Computed values

hexagonal Zr2SnN(20-21) (P63/mmc) by GGA-PBEsol → surface energy 1.54 J/m²
MgFe2 (Fd-3m) by r2SCAN meta-GGA → calculated band gap 0.00 eV
orthorhombic Fe13Ga3 (Amm2) by r2SCAN meta-GGA → shear modulus 64 GPa, Young's modulus 168 GPa
tetragonal CaTe3O8 (P42/m) by r²SCAN+rVV10 → density 6.04 g/cm³, energy above competing phases 14 meV/atom, cohesive energy 4.30 eV/atom [observed: CaTe3O8 (carlfriesite, C2/c): density 5.699 g/cm³ (calculated from cell, X-ray)]
tetragonal AgGa2AsSe2 (I-4m2) by phonons at Γ and the response to a field (r²SCAN) → static permittivity, as AMSET was given it 12.3, polar phonon's effective energy 24 meV
monoclinic Zr5O2N (C2/c) by r²SCAN with the coupling to phonons → Sommerfeld coefficient γ in r2SCAN 11.78 mJ/(mol K²)
monoclinic ZnFeF4 (P2/c), temperature: 300, grain: 20 by r²SCAN+U → share of the heat-carrying phonons' scattering that is by four-phonon collisions at 300 K by the Boltzmann equation in r2SCAN+U 10.3 %, free path beyond which half of the heat is carried at 300 K by the Boltzmann equation in r2SCAN+U 3.9 nm
tetragonal CoPt2 (I41/amd) by G0W0@PBEsol → lifetime of electrons at 2 eV by G0W0 from PBEsol 2.6 fs, inelastic mean free path of electrons at 2 eV by G0W0 from PBEsol 2.5 nm, inelastic mean free path of electrons at 5 eV by G0W0 from PBEsol 1.8 nm, lifetime of holes at 2 eV by G0W0 from PBEsol 2.3 fs, inelastic mean free path of holes at 2 eV by G0W0 from PBEsol 0.6 nm, ratio of majority to minority electrons' paths at 2 eV by G0W0 from PBEsol 4.7
CaV4Se8 (F-43m) by r2SCAN meta-GGA → depth of absorption at 30.4 nm by TDDFT 66.6 nm, depth of absorption at 58.4 nm by TDDFT 18.1 nm, reflectance at 30.4 nm by TDDFT 0.15 %, reflectance at 58.4 nm by TDDFT 7.9 %
monoclinic Sn2SeS (P21/m) by r2SCAN meta-GGA → density 5.44 g/cm³, energy above competing phases 23 meV/atom, cohesive energy 3.45 eV/atom
rhombohedral Zr4C3N (R-3m) by r2SCAN meta-GGA → density 6.70 g/cm³, energy above competing phases 7 meV/atom, cohesive energy 7.58 eV/atom, states at Fermi level 0.14 per eV per atom
tetragonal BaAu2S2 (I41/amd) by PBEsol, with HSE06's band energies → weighted electron mobility, the mobility times the density-of-states mass to the power 3/2 32 cm²/(V s), electron mobility along c 52 cm²/(V s)
monoclinic Cd2Sn2Sb3As (C2) by r²SCAN+rVV10 (remark: without scattering by electrons) → lattice thermal conductivity along a at 300 K by the Boltzmann equation in r2SCAN 4.50 W/(m K), lattice thermal conductivity along b at 300 K by the Boltzmann equation in r2SCAN 4.59 W/(m K), lattice thermal conductivity along c at 300 K by the Boltzmann equation in r2SCAN 4.28 W/(m K), mean lattice thermal conductivity with one isotope of each element at 300 K by the Boltzmann equation in r2SCAN 4.46 W/(m K), lattice thermal conductivity in its best direction at 300 K by the Boltzmann equation in r2SCAN 4.59 W/(m K)
orthorhombic Mg3CdO4 (Pmn21) by r2SCAN meta-GGA → energy of formation -2.44 eV per atom
monoclinic Cu2ZnGeTe2S2(10-1) (C2) by r2SCAN meta-GGA → surface energy 0.42 J/m²
tetragonal ScW2Al4 (I4/mmm) by GGA-PBEsol → bulk modulus 154 GPa
Ta2Mo (I4/mmm) by r2SCAN meta-GGA → shear modulus 58 GPa, Young's modulus 159 GPa
Si2ON2 (Cmc21) by r2SCAN meta-GGA → bulk modulus 136 GPa
monoclinic SmBi3S6 (P21/m) by r²SCAN+rVV10 → density 6.72 g/cm³, energy above competing phases 19 meV/atom
CuAlSeS (Cc) by DD-r²SCANH with spin-orbit coupling → excess of the least direct gap over the band gap by DD-r2SCANH 0.00 eV
triclinic La4MgMo2O12 (P-1) by Boltzmann equation in r²SCAN+U (remark: without scattering by spins) → ratio of the best direction's lattice thermal conductivity to the worst's at 300 K by the Boltzmann equation in r2SCAN+U 1.39, lattice thermal conductivity in its worst direction at 300 K by the Boltzmann equation in r2SCAN+U 1.91 W/(m K), mean lattice thermal conductivity in r2SCAN+U at 300 K 2.40 W/(m K)
C14 ScFe2 (P63/mmc) by r2SCAN meta-GGA → mean ε2 of the transitions between bands from 800 to 2500 nm 39.5, mean absorption of a small sphere in water from 700 to 1350 nm 4.6 μm² per μm³, mean absorption of a small sphere in water from 400 to 700 nm 14.6 μm² per μm³
tetragonal VMo5B4(201) (P4/m) by r2SCAN meta-GGA → work function 4.66 eV
cubic Cu3VTe4 (P-43m) by r²SCAN's bands fitted to HSE06's (with spin-orbit coupling) → band gap of the bands used, in HSE06 with spin-orbit coupling 1.14 eV
orthorhombic GaAl3N4 (Pmn21), temperature: 300 by r2SCAN meta-GGA → lattice thermal conductivity in r2SCAN at 300 K in the best direction 127.17 W/(m K), mean lattice thermal conductivity with one isotope of each element at 300 K by the Boltzmann equation in r2SCAN 124.09 W/(m K), share of the heat-carrying phonons' scattering that is by four-phonon collisions at 300 K by the Boltzmann equation in r2SCAN 2.0 %, free path beyond which half of the heat is carried at 300 K by the Boltzmann equation in r2SCAN 544.6 nm, lattice thermal conductivity along a at 300 K by the Boltzmann equation in r2SCAN 122.64 W/(m K), lattice thermal conductivity along b at 300 K by the Boltzmann equation in r2SCAN 109.26 W/(m K)
AgCdAlTe3 (C222), (100) surface by r2SCAN meta-GGA → surface energy 0.32 J/m²
orthorhombic Y3CBi (Cmcm), NSP calculation by rev-vdW-DF2 → calculated band gap 0.00 eV
W2B (I4/mcm) by r²SCAN, from the Fermi surface → mean plasma frequency 6.04 eV
wolframite-type InVO4 (P2/c) by r²SCAN+rVV10 → energy of formation -2.28 eV per atom
orthorhombic CsEr2Cu3S5 (Cmcm) by HSEsol → density 6.12 g/cm³, energy above competing phases -29 meV/atom
Li6Au3Tl (P21/m) by r²SCAN, from the Fermi surface → mean plasma frequency 3.63 eV
Sc2MgRh5B2 (P4/mbm) by r2SCAN meta-GGA → density 8.06 g/cm³, energy above competing phases -44 meV/atom, cohesive energy 5.79 eV/atom, states at Fermi level 0.40 per eV per atom